Calculated properties

At the PBE level, AgMgAs (F4̄3m) shows a magnetic moment of 0.00 μB per atom.